Calculations on interstitial H near the GeO₂/Ge(111) interface (2.2 Å into the amorphous GeO2 from interface 1, bonded to 1 O at charge +1, bonded to 1 O at charge -1, Fermi level at the VBM of Ge, against H2 molecules) with r²SCAN (remark: one site in one model; not checked against measurements) yield a formation energy of the +1 charge state of 0.00 eV.
Calculations on an O atom (neighbours Ga at 1.83 Å (which has 4 O), In at 2.05 Å (5 O), In at 2.14 Å (5 O); 2.46 Å from the defect) at an O vacancy holding one H (charge +1; as H on metal; the missing O was bonded to 2 In and 1 Ga; nearest metals Ga at 1.7 Å, In at 2.4 Å, In at 2.6 Å, In at 3.3 Å and In at 3.6 Å) in amorphous In-Ga-Zn oxide (In:Ga:Zn = 4:1:1) with LAK ΔSCF on r2SCAN geometries (remark: not checked against measurements; a learned potential made the glass; without the cell's charged background, about 0.2 eV higher per unit of positive charge) yield an O 1s core-level binding energy shift relative to the O average in the defect-free film of 0.61 eV.
Calculations on an As dangling bond (backed by two Ga and one Al) with S in place of the As near the interface of Al2O3 on As-terminated GaAs(001) (site in GaAs, distance to interface 2 = 1.0 Å, lower (001) face with As termination, next to Al₂O₃) with HISS (remark: one site in one model; the carrier is trapped on other atoms nearby; the same calculation in HSE06 missed its lab check) yield an ε(+2/+1) − E_VBM, GaAs of 0.11 eV.
Calculations on an O atom (bonded to 1 Ga at 1.84 Å, 1 Zn at 2.16 Å and 2 In at 2.22 to 2.44 Å; 2.8 Å from the defect's centre; 3.8 Å into the amorphous InGaZnO4 from the interface) at interstitial O (charge -2; 3.6 Å into the amorphous InGaZnO4 from the interface) in a stack of amorphous InGaZnO₄ with an amorphous SiO₂ overlayer with PBEsol ΔSCF on HSE06 geometries (remark: atoms' shifts narrowly missed their lab check; one small model of the interface; includes a wider rearrangement of the stack) yield an EB − ⟨EB⟩ for O 1s (average taken inside the amorphous InGaZnO₄ without the defect) of -0.43 eV, an O 1s initial-state shift with respect to the average binding energy in the interior of the amorphous InGaZnO₄ without the defect of -0.39 eV and a final-state contribution to the O 1s core-level shift relative to the mean line inside defect-free amorphous InGaZnO₄ of -0.04 eV.
Calculations on the reaction Cu(acac)* → Cu(CH3C(O)CHC(CH2)O)* + H* on Al/Cu-terminated θ-CuAl2(101) (acac: acetylacetonate) with RPBE//rev-vdW-DF2 (remark: this method puts whole depositions too far uphill) yield a surface reaction energy ΔE, each adsorbate in its own cell of 0.61 eV.
With r2SCAN ΔSCF on r2SCAN+rVV10 geometries, we obtain for a surface N atom (bonded to 3 Ga, and to Mo of the adsorbate; 0.1 Å above the adsorbate-free surface's top heavy atom) beside intact adsorbed MoF6 on bare GaN(10-10) (coverage 1.01 per nm²) (remark: its lab check passed, but had no case like this) a N 1s XPS shift due to initial-state effects, measured from the substrate's own peak of 0.93 eV.
With PBEsol, we obtain for the band of the bend of OH bonded to two Hf (the higher in wavenumber of 2 such; 3 modes per cell) at the reacting site before the step O-H* + TiCl4 → O-TiCl3* + HCl on hydroxylated (-111) surface of monoclinic HfO₂ with 2.3 terminal OH/nm² and 2.3 bridging OH/nm² (simulation cell of 1.3 nm²) (remark: not checked against measurements) an integrated IR absorption intensity per cell, polarised along the surface normal of 1.4 km/mol.
With rev-vdW-DF2//r2SCAN+rVV10, we obtain for a neutral Te atom on Si's site in Br-passivated Si(001)-(2×1) (surface supercell of 2.36 nm²) (remark: r2SCAN+rVV10 missed its lab check) a surface segregation energy from atomic layer 9 to atomic layer 1 (top layer = 1), with the site's Br displaced to the gas as ½ Br₂, negative if favourable of -0.42 eV.
Calculations on a Cd dopant on an Al site (Cd(Al)) in aluminum nitride (AlN) (charge +1, spin 1, about C1 symmetry, nucleus: Al with 4 N at 1.88 to 1.89 Å, 3.81 Å from the atom with the most spin) with HSE06 yield a quadrupole coupling constant CQ(²⁷Al) of -2.92 MHz, a η_EFG of 0.60, a Voronoi atomic spin population ρ of 0.002 electrons, a s-projected spin magnetization within the atom's PAW sphere of -0.002 electrons and an integrated d spin density inside the atomic PAW sphere of 0.005 electrons.
Calculations on the H-decorated V_O near the interface between Al₂SiO₅ and GaN(0001) (0.8 Å into amorphous Al₂SiO₅ from interface 1 (Ga face, (0001), of GaN)) with r²SCAN (remark: one site in one model; one charge is only metastable; the passivant doesn't stay bonded at the defect; the same calculation in HSE06 missed its lab check) yield an ε(+3/+2) − E_VBM, GaN of 3.44 eV and an ε(+2/+1) − E_VBM, GaN of -0.97 eV.
With ωB97X-D3(BJ), we obtain for the transition state of the gas-phase reaction Hf(MeCp)2(CH3)2 + Si(OH)(NH2)3 → Hf(OSi(NH2)3)(MeCp)2(CH3) + CH4 (singlet path; second reactant: a molecular model of a silanol on nitride; surface modeled: silicon nitride) a breaking hafnium–carbon bond distance of 2.55 Å, a Mayer bond order for the Hf-C bond being cleaved of 0.69, a breaking hydrogen–oxygen bond distance of 1.08 Å, a Mayer bond order for the H-O bond being cleaved of 0.53, a bond-forming Hf···O distance of 2.26 Å and a Mayer bond index for the forming Hf-O bond of 0.42.
Calculations on a Ga–H defect pair (Ga(Si)–Hᵢ) in zincblende SiGe (an ordered alloy, charge -1, spin 1/2, about Cs symmetry, nucleus: Si with 1 H at 1.58 Å and 3 Ge at 2.37 Å, with the most spin) with HSE06 (remark: this charge is never the stable one; probably depends on the cell's size; the isotropic part lacks core polarization) yield a smallest-magnitude principal value of the ²⁹Si hyperfine tensor of -60.0 MHz, a middle principal silicon-29 HFC value by magnitude of -60.0 MHz and a ²⁹Si HF tensor principal value Aii (largest in magnitude) of -111 MHz.
With PBEsol on HSE06 geometries, we obtain for a Ga–F defect pair (Ga(Zr)–Fᵢ) in monoclinic zirconia (charge -1, spin 1/2, about C1 symmetry, nucleus: Zr with 8 O at 2.05 to 2.36 Å, 2.22 Å from the atom with the most spin) (remark: this charge is never the stable one; the isotropic part lacks core polarization) an axial hyperfine parameter b of ⁹¹Zr (defined by A∥ = a + 2b) of 0.36 MHz.
Calculations on the reaction O-H* + SnMe(NMe2)3 → O-Sn(NMe2)3* + CH4 (first ligand exchange) on (101)-oriented alpha-cristobalite SiO₂ with a silanol number of 4.9 OH/nm2 (all single silanols) (simulation cell of area 1.63 nm²) with RPBE//r2SCAN+rVV10 (remark: not checked against measurements) yield a pre-reaction adsorption energy (negative = energetically favorable) of -0.25 eV, an overall reaction energy ΔE (isolated reactants → isolated products) of -0.75 eV, a reaction energy from isolated reactants to adsorbed products (before desorption) of -0.67 eV and a gaseous product desorption energy of -0.08 eV.
Calculations on one impact of a neutral 25 eV Xe atom on surface obtained by adding 13.5 F atoms per nm² to pristine Si(100) with tilted dimers in p(2×2) order (straight down the normal, aimed 0.72 Å off the F atom sitting 1.0 Å above the top and 1.81 Å off the Si atom sitting 0.2 Å below the top, slab at 0 K, at the point of strongest force on the projectile) with r²SCAN (remark: not checked against measurements; one trajectory, not a mean) yield a potential energy relative to the slab at rest and the projectile at infinity of 5.29 eV.
Calculations on an O atom (bonded to 2 In and 2 Zn; 3.07 Å from the defect) at interstitial H (charge +1; as a hydroxyl; nearest metals Zn at 2.4 Å, Ga at 2.6 Å, Zn at 2.6 Å, Zn at 2.7 Å and In at 2.8 Å) in In-Ga-Zn oxide (amorphous, 5:1:6 metal atomic ratio) with HSE06 on r2SCAN geometries (remark: such values missed their lab check; a learned potential made the glass) yield a ¹⁷O quadrupolar coupling constant C_Q of 3.21 MHz.
With rev-vdW-DF2, we obtain for atomic I adsorbed on Rh(111) precovered with 1.3 hfac per nm² (1.57 nm² cell, hfac: hexafluoroacetylacetonate) a Bader net charge Q_ads of 0.06 e, a work function shift upon adsorption of -0.18 eV and an upper end of the adsorbate's harmonic vibrational spectrum of 133 cm-1.
Calculations on Cl on C's site at the C core of the Frank partial of vacancy type in SiC [P63mc] (4H polytype, Burgers vector 1/4[0001], line along ⟨11-20⟩, fault plane (0001), lowest core structure found, one defect per 12.3 Å of line) with dielectric-dependent r2SCAN hybrid on r2SCAN geometries (remark: the same calculation in r2SCAN missed its lab check in Si) yield a binding energy to the dislocation (positive = attractive) for a mid-gap Fermi level, charge state 0 at the core and +3 in the bulk of 3.58 eV.
With PBEsol on HSE06 geometries, we obtain for a F–F defect pair (F(O)–F(O)) in theta-alumina (charge -1, spin 1/2, on the O site with 3 Al at a mean 1.83 Å and the O site with 3 Al at a mean 1.79 Å, about C1 symmetry, nucleus: F with 2 Al at 1.81 to 1.82 Å, part of the defect, 3.0 Å from the atom with the most spin) a Voronoi atomic spin population ρ of 0.012 electrons.
With PBE0-D3(BJ) on r2SCAN+rVV10 geometries, we obtain for the reaction Si-C + CH3OH → Si-OCH3 + H-C of one molecule with one Si-C bond in a-SiBCN containing 8 at.% H (Si₂₈B₂₄N₅₄C₈H₁₀ cell) (attack at the Si of one SiN2C2 unit, 1.9 Å bond taken as typical, leaving C attached to 2 B and 2 Si at 95°, 115° and 130° to this bond) (remark: the same calculation in r2SCAN+rVV10 missed its lab check on reaction energies; the glass is a bond-switching model; other bonds change too; this glass's gap and easiest reactions may be those of defects; the attacked bond doesn't fully break) an energy of reaction from the separated gas molecule and glass, negative when energetically favored of 2.33 eV.
Calculations on a V_O–H complex near the Si(001)/HfSiO₄ interface (0.4 Å deep in a-HfSiO₄ from interface 1 (top (001) surface of Si)) with HSE06 (remark: one site in one model; not checked against measurements) yield an Eb(H) at constant q = +1 (vs. free H atom, Eb > 0 means bound) of 3.18 eV, a binding energy Eb with respect to a free H atom (EF at the Si VBM, Eb > 0 if bound) of 3.14 eV, a hydrogen binding energy referenced to the free atom for a Fermi level in the middle of the silicon band gap (positive when bound) of 2.58 eV and an energy gained on binding a free hydrogen atom when the Fermi level lies at the conduction band minimum of silicon of 2.02 eV.
With r²SCAN, we obtain for germanium-doped diamond (Fd-3m, 3.12% of C sites substituted, 5.5×10²¹ cm⁻³) (periodic neutral impurities, r2SCAN lattice of the undoped host, spin-orbit coupling neglected) (remark: not checked against measurements) a conduction band velocity renormalization v/v_undoped at the nominal Fermi level for one electron per dopant (corrected for Brillouin-zone folding) of 0.97, an unfolded conduction-band spectral weight at the Fermi level expected for one electron per dopant of 89 %, a Ge contribution to the conduction band at the energy reached by filling it with one electron per dopant of 7.1 % and a pre-doping CB weight on the replaced atom at EF for 1 e⁻ per dopant of 3.1 %.
Calculations on Bi on Mo's site in 2H-MoTe2 [P63/mmc] with r2SCAN+rVV10 (remark: this charge state isn't settled) yield a QTAIM charge of the Bi atom with the defect in the +1 charge state of 0.74 e, a QTAIM charge of the Bi atom with the defect in the 0 charge state of 0.75 e and a QTAIM charge of the Bi atom with the defect in the -1 charge state of 0.70 e.
Calculations on a single W atom adsorbed on a pseudomorphic Ti bilayer on Ta(110) with transition-state theory on r2SCAN+rVV10 with PBEsol's prefactor (remark: not checked against measurements; the search for paths was incomplete; the added element's arrangement is assumed; the prefactor is assumed, and may be tenfold off) yield an exchange rate per path with a surface atom at 25 °C of 1.2e+07 s⁻¹, an exchange rate per path with a surface atom at 100 °C of 1.5e+08 s⁻¹, an exchange rate per path with a surface atom at 250 °C of 2.8e+09 s⁻¹ and an exchange rate per path with a surface atom at 400 °C of 1.4e+10 s⁻¹.
Calculations on the 10-cation-layer rutile (P42/mnm) TiO₂(001) slab in vacuum ((2×2) cell, peroxide-type oxygen coverage of 3 added O per 84 Å² on each side) with r2SCAN+rVV10 (remark: not checked against measurements; these methods wrongly put other TiO2 phases below rutile) yield a total energy referenced to the bulk P42/mnm rutile phase and isolated O₂ molecules (T = 0 K) of 481.3 meV per cation.
With ωB97M-V/SMD//B3LYP-D4, we obtain for hydrolysis of the Hf–O bond in the HfO₂ cluster model Hf(OH)₃-OHf(OH)₃ by H2O in aqueous solution (hydrolysis pathway, in pure water, 6 extra water molecules treated explicitly) (remark: this method missed its lab check; the change with temperature is unreliable; the metal has fewer neighbors than in many solids, so may react far more easily than its film; the metal may hold too few waters; ωB97M-V's barriers on metals are below measured ones; forms with a further bridge, which can be much lower, were left out) a largest free energy barrier at 80 °C measured from the reactants or any preceding minimum of 50.0 kJ mol⁻¹, a log₁₀(k_TST/s⁻¹) per bond (pure H₂O, 80 °C) of 5.5, a largest free energy barrier at 160 °C measured from the reactants or any preceding minimum of 50.6 kJ mol⁻¹ and a log₁₀(k_TST/s⁻¹) per bond (pure H₂O, 160 °C) of 6.8.
With r²SCAN, we obtain for the (111) surface of Ge [Fd-3m] (29.5 Å slab, cut between atomic planes 2.46 Å apart, reconstructed in a cell of 4.02 × 6.96 Å, on one of the slab's two faces, for the Ge atom 1.47 Å below the outermost atom) a Bader atomic charge (minimum of 2 unique values) of -0.02 e, a q_Bader (higher of 2 distinct values) of 0.02 e, a shortest Ge-Ge distance (the lowest of its 3 distinct values) of 2.433 Å, a shortest Ge-Ge distance (the 2nd lowest of its 3 distinct values) of 2.436 Å and a shortest Ge-Ge distance (the highest of its 3 distinct values) of 2.465 Å.
With TASK, we obtain for a Si vacancy near the interface of Si4O5N2 on Si(001) (5.1 Å into the Si from interface 1, at a site bonded to 4 Si) (remark: one site in one model; one charge is only metastable; a nearby site is lower; a lower state of another sort isn't counted; the same calculation in HSE06 missed its lab check) a thermodynamic transition level ε(0/-1) relative to the Si valence band maximum of 1.02 eV.
With RPBE, we obtain for an O vacancy near the HfO₂/SiO₂/Si₀.₇₅Ge₀.₂₅(001) interface (Si₀.₇₅Ge₀.₂₅ strained to Si) (1.2 Å into the amorphous SiO2 from interface 1, the upper (001) face of Si0.75Ge0.25 against SiO2, total charge 0, reaction: Si-Si + H2O → Si-OH + H-Si) (remark: one path at one site in one model; may include a change elsewhere in the stack; not checked against measurements) a forward energy barrier of 1.04 eV, an activation energy of the reverse reaction of 2.24 eV and an energy of reaction (final minus initial state) of -1.20 eV.
Calculations on an O atom (bonded to 2 In and 2 Zn; 2.84 Å from the defect) at interstitial H (charge -1; as H on metal; nearest metals In at 1.8 Å, Zn at 1.9 Å, Zn at 2.5 Å, Zn at 3.0 Å and Zn at 3.0 Å) in In-Ga-Zn oxide (amorphous, 1:3:6 metal atomic ratio) with LAK on r2SCAN geometries (remark: such values missed their lab check; a learned potential made the glass; usually not the lowest form at this charge) yield a ¹⁷O quadrupolar coupling constant C_Q of -2.26 MHz.
Calculations on AlI₃ on Al/Cu-terminated η2-CuAl(001) (axis setting b < c < a) with detailed balance with unit sticking on rev-vdW-DF2 (remark: this method missed its lab check on binding energies) yield a log10 of the rate constant for desorption in s⁻¹ at 200 °C of -8.8, a log10 of the rate constant for desorption in s⁻¹ at 300 °C of -4.3 and a log10 of the rate constant for desorption in s⁻¹ at 400 °C of -1.2.
Calculations on the reaction Al(CH3CH(CH2)CH3)2* + ZrCl4* → Al(CH3CH(CH2)CH3)2Cl* + ZrCl3* on Al-terminated D023-ZrAl3(110) with rev-vdW-DF2 (remark: this method missed its lab check; further bonds break past the saddle) yield an Ea relative to separately adsorbed reactants of 1.05 eV.